{"compound": "Ru(tmm)(CO) adsorbed on Ru(10-15)", "system": "tmm: trimethylenemethane", "method": "rev-vdW-DF2", "d_min(Ru_ads-Ru_surf) [Å]": 2.53, "shortest C–Ru bond length between adsorbate and surface [Å]": 2.06, "longest Ru-C bond length in the adsorbate [Å]": 2.13, "maximum C-C bond length within the adsorbate [Å]": 1.46, "internal C-O bond length of the adsorbate [Å]": 1.19}